We ran r2SCAN+rVV10 on BCl3/α-MoO3(010) (clean surface) (coverage 0.77 × 10¹⁴ cm⁻², molecular state) and found that its closest-contact distance between adsorbate B and surface O atoms not bonded to each other is 2.78 angstrom and its largest B-Cl bond length change, adsorbed minus free molecule is 0.006 angstrom.